DFT results

## Ge1 S4 Se6 Sn4 (#156)
MACE-MPA-0+D3(BJ) (machine-learned potential) results
lowest optical phonon at the zone centre (negative if imaginary): 12.10 cm⁻¹

## Fe2 Ge1 Hf1 (#225)
vdW-DF results
energy of formation: -0.2 eV per atom

## CrRu2Ir6 (C2/m)
HSE06 results
density of states within about 0.2 eV of the Fermi level: 0.656 states/eV per atom

## Fe5 Pt3 (#119), P = 6 GPa
MS1 results
computed band gap: 0.0 eV

## Ag4 Au1 Sb2 Sn1 (#115)
rMS-RPBEl results
volume: 20 Å³ per atom

## In1 Ru2 Y3 (#123), uniaxial ε_[100] = +2%, ε⊥ = 0
HSE06 results
density of states within about 0.2 eV of the Fermi level: 0.417 states/eV per atom
energy relative to the unstrained cell: 4.518 meV/atom
uniaxial stress, positive in tension: 3.414 GPa

## Pd8 Te1 (#139), uniaxial ε_[110] = +2.25%, ε⊥ = 0
GFN1-xTB (tight binding) results
energy relative to the unstrained cell: 4.817 meV/atom
uniaxial stress, positive in tension: 3.599 GPa

## Fe1 In4 (#229)
HSE06 results
remark: doubtful
volume: 25 Å³ per atom

## As1 Au2 Rb1 (#63)
HSE06 results
computed smallest direct gap: 1.763 eV

## LiBi4Sb3O14 (C2/c)
r2SCAN results
density: 8.039 g/cm³
mean distance to the nearest neighbour: 2.025 Å
lattice constant a: 13.02 Å
lattice constant b: 7.564 Å
lattice constant c: 12.26 Å
β of the conventional cell: 101.4 °

## S5 Te1 Ti1 W2 (#8)
HSE06+D3 results
density: 6.546 g/cm³
mean distance to the nearest neighbour: 2.415 Å
lattice constant a: 16.06 Å
lattice constant b: 3.247 Å
lattice constant c: 7.468 Å
β of the conventional cell: 113.6 °

## Ga3 In1 La4 Zn4 (#6)
HSE06 results
density of states within about 0.4 eV of the Fermi level: 0.432 states/eV per atom

## Al1 Cs1 Hg2 Te4 (#23)
HSE06 results
remark: doubtful
hole mass (harmonic mean over directions): 1.090 m_e

## SnGe5 (P21/m)
r2SCAN+SOC results
density of states within about 0.4 eV of the Fermi level: 0.041 states/eV per atom

## In3 S2 Se1 Te1 (#2), P-1 atomic arrangement with 60% mixed pairs
r2SCAN results
energy of formation: -0.6 eV per atom

## Tl3MnCl5 (I4/mcm)
PET-OMat-S (machine-learned potential) results
volume: 31 Å³ per atom

## Ag1 Cl6 Fr2 (#225), P = 6 GPa
MGGAC results
computed band gap: 0.0 eV

## Ge1 N2 Na2 (#12)
r2SCAN results
remark: doubtful
hole mass (harmonic mean over directions): 1.735 m_e

## Ga5 In3 S3 Se5 (#156), +1.5% biaxial strain parallel to (0001)
PET-OMat-S+D3(BJ) (machine-learned potential) results
energy relative to the unstrained cell: 3.520 meV/atom
mean in-plane stress, positive in tension: 1.467 GPa

## As4 Be1 Pb2 Zn1 (#121)
SCAN results
volume: 25 Å³ per atom

## Ni2 Si2 Zr1 (#139), +4.5% shear, axes [100] and [001]
r2SCAN+rVV10 results
computed band gap: 0.0 eV

## C6H4BrAsO2 (#1), P = 2 GPa
r2SCAN+D3(BJ) results
hole mass (harmonic mean over directions): 1.746 m_e

## Fe1 Rh4 (#166)
r2SCAN results
remark: doubtful
energy of formation: 0.0 eV per atom

## Bi1 Pb1 Rb1 (#186)
PET-MAD-S 1.6+D3(BJ) (machine-learned potential) results
remark: without LO-TO splitting
top optical phonon: 116 cm⁻¹